Simulation summary

HSE06+D3(BJ) gives an S vacancy with added H near the interface of amorphous HfO2 on monolayer MoS2 (1.5 Å into the monolayer MoS2 from interface 1) (remark: one site in one model; this method missed its lab check) a 95Mo isotropic hyperfine interaction at the main spin-bearing atom, charge state -2 of 59.7 MHz.
HSE06+D3(BJ) predicts that Mo on Si's site near the interface of amorphous SiO2 on monolayer MoS2 (5.3 Å into the amorphous SiO2 from interface 2, at a site bonded to 4 O) (remark: one site in one model; this method missed its lab check) has a 95Mo isotropic hyperfine interaction at the main spin-bearing atom, charge state +1 of 97.6 MHz.